Calculated properties

Na$_{2}$Pt(BO$_{3}$)$_{2}$ [R-3, no. 148] | HSE06 | computed smallest direct gap: 3.91 eV | computed band gap with SOC: 3.88 eV | computed minimum direct band gap with spin-orbit coupling: 3.88 eV
Hf$_{2}$Ni$_{3}$IrSi$_{4}$ (hafnium nickel iridium silicide) [P-4m2, no. 115] | r²SCAN | unscreened intraband plasma energy: 3.51 eV | lowest principal unscreened plasma frequency: 3.42 eV | energy of the lowest plasmon mode: 20.29 eV | total solar absorptance of an opaque surface: 48 % | visible light transmission (VLT) through a 10 nm film: 23 % | spectral width of the indefinite-permittivity range: 0.00 eV
SrVSbO6 [P-31c] | HSE06 | computed smallest direct gap: 3.28 eV | computed band gap with SOC: 3.24 eV | computed minimum direct band gap with spin-orbit coupling: 3.27 eV
Na$_{2}$ZnSbH [P2$_{1}$/m, no. 11] | r²SCAN | computed smallest direct gap: 2.04 eV | computed band gap with SOC: 1.61 eV
C3H4N2S [Pbca] | r2SCAN+rVV10 | electron effective mass along the c axis: 1.8 m0 | a-axis electron effective mass: 3.9 m0 | conduction-band effective mass along b: 4.3 m0
SrCu$_{2}$SnSe$_{4}$ (strontium copper tin selenide) [I222, no. 23] | r2SCAN+rVV10 | avg. Bader charge (Sr): 1.56 e | avg. Bader charge (Cu): 0.33 e | avg. Bader charge (Sn): 1.26 e | avg. Bader charge (Se): -0.87 e
Ba$_{2}$Ag$_{3}$Zn$_{2}$ intermetallic [C2/m, no. 12] | r²SCAN | plasma energy ħω_p: 3.34 eV | √⟨v_F²⟩: 4.14 ×10⁵ m/s | interconnect figure of merit ρλ: 20.4 ×10⁻¹⁶ Ω m² | min. plasma freq.: 2.98 eV | maximum plasma energy ħω_p: 3.73 eV | product of resistivity and electron mean free path along the most favourable axis: 17.2 ×10⁻¹⁶ Ω m²
RbBaFe$_{2}$Cl$_{8}$ (rubidium barium iron chloride) [C2/m, no. 12] | r2SCAN+U+rVV10 | Rb 4p electron count per atom (filled states): 6.0 | occupied Rb 4p band center relative to the Fermi level: -10.11 eV | Ba 5p electron count per atom (filled states): 6.0 | occupied Ba 5p band center relative to the Fermi level: -12.70 eV | Fe 3d electron count per atom (filled states): 6.0 | occupied Fe 3d band center relative to the Fermi level: -5.62 eV